DFT results

Formula, Case, Method, Remark, Forward intrinsic coercive field (maximum-slope estimate from the switching path) [MV/cm], "Intrinsic coercive field from the maximum slope of the switching path, backward [MV/cm]"
wurtzite Al0.75Sc0.25N doped with 16.7% Y on the cation sites, "Al28Sc12Y8N48 SQS (one configuration), (0001) film strained biaxially by -2%, homogeneous +P to -P or reverse switching through the layered hexagonal structure", LDA, the same calculation in r2SCAN+rVV10 missed its lab check; real films switch at far lower fields, 33.6, 33.8
polar orthorhombic (Pca21) ZrO2 with Sc on 3.12% of the cation sites and Nb on 3.12% of the cation sites, "stress-free, one quasi-random Zr30ScNbO64 cell, uniform polarization reversal with the polar and spacer layers swapping roles", GGA-PBEsol, the same calculation in r2SCAN+rVV10 missed its lab check; another path to the same state is lower; real films switch at far lower fields, 14.9, 15.6
"polar orthorhombic (Pca21) HfO2 with Si on 6.25% of the cation sites, with the dopants filling adjacent cation planes in turn, normal to the polar phase's c axis", "stress-free, Hf30Si2O64 cell, uniform polarization reversal through the tetragonal structure", LDA, the same calculation in r2SCAN+rVV10 missed its lab check; the tetragonal structure is distorted; real films switch at far lower fields, 10.3, 10.3
polar orthorhombic (Pca21) HfO2 with Ga on 12.5% of the cation sites and Nb on 12.5% of the cation sites, "fully relaxed, one Hf24Ga4Nb4O64 SQS, uniform switching through the tetragonal P4_2/nmc structure", GGA-PBEsol, the same calculation in r2SCAN+rVV10 missed its lab check; the tetragonal structure is distorted; real films switch at far lower fields, 6.1, 18.1
wurtzite Ga0.75Sc0.25N doped with 12.5% La on the cation sites, "cell relaxed to zero stress, single Ga30Sc12La6N48 SQS, all units switched together via the layered hexagonal phase", r²SCAN, the same calculation in r2SCAN+rVV10 missed its lab check; real films switch at far lower fields, 21.0, 22.8
wurtzite GaN doped with 8.33% Lu on the cation sites, "Ga44Lu4N48 SQS (one configuration), (0001) film strained biaxially by 0%, homogeneous +P to -P or reverse switching through the layered hexagonal structure", LDA, the same calculation in r2SCAN+rVV10 missed its lab check; real films switch at far lower fields, 41.7, 41.7
scandium-doped wurtzite AlN (25% of cation sites) with dopants filling consecutive basal planes in turn, "stress: 0, cell: Al36Sc12N48, polarization switching: homogeneous, path: via layered hexagonal", GGA-PBEsol, the same calculation in r2SCAN+rVV10 missed its lab check; real films switch at far lower fields, 19.9, 19.9
wurtzite GaN with Ge on 12.5% of the cation sites and compensating vacancies on 4.17% of the cation sites, "stress-free, one quasi-random Ga40Ge6N48 cell, uniform polarization reversal through the layered hexagonal structure", r²SCAN+rVV10, this method missed its lab check; real films switch at far lower fields, 37.8, 36.5
"polar orthorhombic (Pca21) HfO2 with Al on 12.5% of the cation sites and compensating vacancies on 3.12% of the O sites, with the dopants filling adjacent cation planes in turn, normal to the polar phase's a axis", "stress-free, Hf28Al4O62 cell, uniform polarization reversal with oxygen crossing the cation planes, through Pbcm", r²SCAN, the same calculation in r2SCAN+rVV10 missed its lab check; real films switch at far lower fields, 18.5, 13.1
wurtzite AlN doped with 16.7% Gd on the cation sites, "Al40Gd8N48 SQS (one configuration), (0001) film strained biaxially by -2%, homogeneous +P to -P or reverse switching through the layered hexagonal structure", r²SCAN+rVV10, this method missed its lab check; real films switch at far lower fields, 47.2, 46.2
"Y-doped wurtzite AlN (8.33% of cations replaced), dopants in full columns along [0001]", "stress: 0, cell: Al44Y4N48, polarization switching: homogeneous, path: via layered hexagonal", r²SCAN, the same calculation in r2SCAN+rVV10 missed its lab check; real films switch at far lower fields, 34.8, 34.7
"iron-doped Hf0.5Zr0.5O2 in the polar Pca2_1 phase, Fe on 18.8% of cation sites with compensating V_O on 4.69% of O sites", "zero pressure, single Hf13Zr13Fe6O61 SQS realization, uniform (no nucleation or domain walls) switching via Pbcm with through-plane O displacement past the cations", GGA-PBEsol, the same calculation in r2SCAN+rVV10 missed its lab check; an electronic state is unsure; real films switch at far lower fields, 12.7, 11.3
noncentrosymmetric orthorhombic Pca2₁ polymorph of ZrO2, "(001) film, biaxial strain ε = -1%, uniform switching, tetragonal pathway", LDA, the same calculation in r2SCAN+rVV10 missed its lab check; real films switch at far lower fields, 11.7, 11.0
wurtzite GaN doped with 8.33% B on the cation sites, "Ga44B4N48 SQS (one configuration), (0001) film strained biaxially by -3%, homogeneous +P to -P or reverse switching through the layered hexagonal structure", r²SCAN, the same calculation in r2SCAN+rVV10 missed its lab check; real films switch at far lower fields, 54.1, 53.9
wurtzite AlN doped with 8.33% In on the cation sites, "Al44In4N48 SQS (one configuration), (0001) film strained biaxially by +2%, homogeneous +P to -P or reverse switching through the layered hexagonal structure", GGA-PBEsol, the same calculation in r2SCAN+rVV10 missed its lab check; real films switch at far lower fields, 28.3, 28.3
polar orthorhombic (Pca21) ZrO2 with Y on 6.25% of the cation sites and Nb on 6.25% of the cation sites, "(001)-oriented film at 0% epitaxial strain, biaxial, one Zr28Y2Nb2O64 special quasirandom structure, uniform switching through the t-phase", GGA-PBEsol, the same calculation in r2SCAN+rVV10 missed its lab check; real films switch at far lower fields, 9.1, 8.6
polar orthorhombic (Pca21) ZrO2 with Ni on 3.12% of the cation sites and compensating vacancies on 1.56% of the O sites, "stress-free, one quasi-random Zr31NiO63 cell, uniform polarization reversal through the tetragonal structure", LDA, the same calculation in r2SCAN+rVV10 missed its lab check; probably an upper bound; real films switch at far lower fields, 10.6, 14.3
"gallium-doped Hf0.5Zr0.5O2 in the polar Pca2_1 phase, Ga on 6.25% of cation sites with compensating V_O on 1.56% of O sites", "(001) film, -2% biaxial strain, Hf15Zr15Ga2O63 SQS cell, homogeneous polarization switching via Pbcm with O crossing the cation planes", r²SCAN, the same calculation in r2SCAN+rVV10 missed its lab check; real films switch at far lower fields, 15.5, 13.8
polar o-HfO2 with 3.12% of the cations replaced by Ce, "fully relaxed, one Hf31CeO64 SQS, uniform switching through the tetragonal P4_2/nmc structure", r²SCAN, the same calculation in r2SCAN+rVV10 missed its lab check; real films switch at far lower fields, 18.0, 18.1
wurtzite Al0.83Sc0.17N doped with 2.08% Gd on the cation sites, "cell relaxed to zero stress, single Al39Sc8GdN48 SQS, all units switched together via the layered hexagonal phase", r²SCAN+rVV10, this method missed its lab check; real films switch at far lower fields, 21.3, 21.5
"Mg and Zr co-doped wurtzite AlN (16.7% and 16.7% of cation sites, respectively)", "cell relaxed to zero stress, single Al32Mg8Zr8N48 SQS, all units switched together via the layered hexagonal phase", r²SCAN, the same calculation in r2SCAN+rVV10 missed its lab check; real films switch at far lower fields, 16.6, 16.1
wurtzite Al0.75Sc0.25N with Lu on 8.33% of the cation sites, "stress-free, one quasi-random Al32Sc12Lu4N48 cell, uniform polarization reversal through the layered hexagonal structure", GGA-PBEsol, the same calculation in r2SCAN+rVV10 missed its lab check; real films switch at far lower fields, 11.7, 10.5
"beryllium-doped Hf0.5Zr0.5O2 in the polar Pca2_1 phase, Be on 3.12% of cation sites with compensating V_O on 1.56% of O sites", "fully relaxed, one Zr16Hf15BeO63 SQS, uniform switching through the tetragonal P4_2/nmc structure", r²SCAN, the same calculation in r2SCAN+rVV10 missed its lab check; real films switch at far lower fields, 13.3, 9.7
polar orthorhombic (Pca21) HfO2, "(001) film at 0% biaxial strain, uniform polarization reversal with oxygen crossing the cation planes, through Pbcm", r²SCAN+rVV10, this method missed its lab check; real films switch at far lower fields, 17.7, 17.7